First-principles data

* CoO6SbZr [P42nm]: r²SCAN+U E_f -2.19 eV atom⁻¹
* In2SnSr [P4/mmm]: DFT (r2SCAN) E_f -0.40 eV atom⁻¹
* Ir3La2MnSi4 [P-4m2]: DFT (r2SCAN) E_f -0.96 eV atom⁻¹
* Ba3Br3N [C2/m]: r²SCAN+rVV10 E_f -1.94 eV atom⁻¹